Simulation summary

## amorphous InGaZnO4 of low density (4.75 g/cm³), O atom (of a hydroxyl; neighbours Zn at 2.00 Å (which has 3 O), Zn at 2.04 Å (5 O); H at 0.968 Å; 0.97 Å from the defect) at interstitial H (charge -1; as a hydroxyl; nearest metals Zn at 2.5 Å, Zn at 2.5 Å, Zn at 3.2 Å, Ga at 3.6 Å and In at 3.6 Å)
DFT-r2SCAN results
remark: not checked against measurements; a learned potential made the glass; metals trap two of the electrons, and in HSE06 such forms are almost never as stable as charge +1; without the cell's charged background, about 0.2 eV higher per unit of positive charge; with the core hole its sign may differ
ΔE_B(O 1s, initial state) with respect to the pristine-film O average: -0.29 eV
initial-state O 1s core-level binding energy shift relative to the same atom in the defect-free structure: -0.02 eV